We ran r2SCAN on a free-standing 1.03 nm diameter [100] nanowire of ZrN (Fm-3m) (32 atoms per repeat, as Zr16N16) and found that its mean change in bond length after relaxation, relative to the as-cut structure is -1.0 % and its largest center-to-center distance between atoms across the nanowire is 9.4 Å.
When the reaction MoOI2* → MoOI* + I* on Mo/Si-terminated tetragonal MoSi2(110) is calculated with optB88-vdW//rev-vdW-DF2 (remark: this method puts whole depositions too far uphill), the ΔE_r (each adsorbed species calculated separately) is 0.36 eV.